Calculated properties

low-cristobalite SiO2(101) (single-silanol coverage: 4.9 nm⁻²), band of the bend of OH bonded to Si (mixed with the Si-O stretch of OH bonded to Si; 2 modes per cell) at the reacting site after the step O-H* + SiH3(NiPr2) → O-SiH3* + HNiPr2, lateral cell size 1.6 nm² / r2SCAN+rVV10 (remark: such values missed their lab check in r2SCAN+rVV10; the product may have lower forms) / harmonic wavenumber (intensity-weighted mean): 873 cm-1